- triclinic Cs3F6N (space group #2): DFT-r2SCAN volume 22.9 Å3/atom
- rhombohedral AgSbSn2Te4 (space group #166): DFT-r2SCAN density ρ 6.66 g cm⁻³, formation energy with respect to competing phases 23 meV atom⁻¹, E_coh 2.79 eV per atom
- delta′-Ti2N (space group I41/amd): DFT-PBE magnetic moment 0.00 μB/atom
- chalcopyrite AlAs2In (space group #122): r2SCAN+rVV10 volume 25.2 Å3/atom